Compound, Symmetry, Theory, Number of 4d electrons per rhodium atom in filled states, Rh 4d-band center vs. EF (occupied states) [eV], Number of 5s electrons per tin atom in filled states, Sn 5s-band center vs. EF (occupied states) [eV], Number of 5p electrons per tin atom in filled states, Sn 5p-band center vs. EF (occupied states) [eV]
monoclinic Rh2SnP, P21/c, r2SCAN meta-GGA, 8.3, -3.43, 1.4, -8.25, 2.5, -4.09